Simulation summary

trigonal TiTa₂Si₃C₆ [P3m1, #156], [0001], [112̄0] shear strain component = +2.4% by LDA -> calculated bandgap 0.0 eV
Cd3Zn4Se7 [R3m], +2% biaxial strain in the (0001) plane by HSE06 -> calculated bandgap 1.7 eV
monoclinic BiSc₂SbSe₄Te₂ [Cm, #8] by evGW0@PBEsol -> calculated bandgap 1.3 eV
orthorhombic B₃AlP₃As [Amm2, #38] by PBEsol -> calculated bandgap 0.0 eV